Task: estimate the r²SCAN+rVV10 result for the band of the Si-O stretch of OH bonded to Si (mixed with the motion of the slab's own bonds; one mode per cell) at the reacting site before the step O-H* + SiMe3(NMe2) → O-SiMe3* + HNMe2 on dried amorphous SiO₂ slab with a free OH coverage of 1.4 per nm² and strained Si exposed at the surface (slab model with a cell area of 1.5 nm²) (remark: not checked against measurements; one small patch, and a learned potential made the glass).
Answer: infrared intensity per cell for polarization perpendicular to the surface 18 km/mol

Task: estimate the PBEsol result for the band of the scissor of SbH2 bonded to Si (one mode per cell) at the reacting site after the step SbH3(g) → SbH2* + H* (at two bonded surface atoms (bare Si and bare Si)) on otherwise hydrogen-terminated Si(110) surface (slab model with a cell area of 1.3 nm²) (remark: not checked against measurements; the product may have lower forms).
Answer: infrared intensity per cell for polarization perpendicular to the surface 3.8 km/mol